hydroxylated wurtzite ZnO(0001), with 5.6 bridging OH per nm², surface Zn atom (bonded to 3 O, and to O of the adsorbate; 1.4 Å below the adsorbate-free surface's top heavy atom) beside the adsorbed product of the step O-InEt2* + H2O → O-InEt(OH)* + C2H6 (earlier: InEt3 binds at O-H and loses Et as C2H6), coverage 0.92 per nm² | PBEsol ΔSCF on r²SCAN+rVV10 geometries (remark: its lab check passed, but had no case like this; the slab has an unscreened polarization field; the slab's own field lowers the top's lines by roughly 0.2 eV against the substrate's; its calibration, in a metal, may not carry over; the product may have lower forms) | EB(Zn 2p3/2) (adsorbate-free surface E_vac = 0, calibrated to one experimental line) 1023.96 eV